Calculated properties

Within PET-OMAD-S (machine-learned potential), a substitutional Ta impurity at the W site in hexagonal WRh3 (P63/mmc, hexagonal) (1-in-6 replacement) is found to have a substitutional energy of -1.34 eV.

A substitutional Mg impurity at the Ti site in rhombohedral barium metatitanate (R3m, rhombohedral) (1-in-7 replacement) was studied in LAK (remark: doubtful: it includes the strain energy of another functional's geometry), where its substitutional energy equals 5.79 eV.

Within r2SCAN, a substitutional Al impurity at the Ga site in tetragonal Mg5GaSn (P4/mmm, tetragonal) (1-in-8 replacement) is found to have a substitutional energy of 0.74 eV.

Within r2SCAN+rVV10, a substitutional As impurity at the N site (4-fold site) in monoclinic Hf2N2O (P21/m, monoclinic) (1-in-16 replacement) is found to have a substitutional energy of 3.34 eV.

Within SevenNet-0 (machine-learned potential), a substitutional Ni impurity at the Co site in rhombohedral MoRuCoAl9 (R3, rhombohedral) (1-in-4 replacement) is found to have a substitutional energy of -0.11 eV.

Within optB88-vdW, Li substituting for Zn in MgTiZn2 (P4/mmm) (1 in 16) (remark: doubtful: it includes the strain energy of another functional's geometry) is found to have a substitutional energy of 0.63 eV.

A substitutional Rb impurity at the K site in orthorhombic dipotassium tritelluride (Pnma, orthorhombic) (1-in-24 replacement) was studied in r2SCAN, where its substitutional energy equals -0.01 eV.

Within r2SCAN+SOC, a substitutional Re impurity at the Mo site (next to 2 Mo, 8 Pt and 2 W) in monoclinic WMoPt2 (Pm, monoclinic) (1-in-8 replacement) (remark: doubtful: it includes the strain energy of another functional's geometry) is found to have a substitutional energy of 0.30 eV.